DFT results

According to r²SCAN, BeZnSe2 (P3m1) (-3% uniaxial strain along [0001]) has a cell volume per atom of 19.6 Å³/atom.
At the PBEsol level, Ga5ZnY (No. 123) shows a cell volume per atom of 18.5 Å³/atom.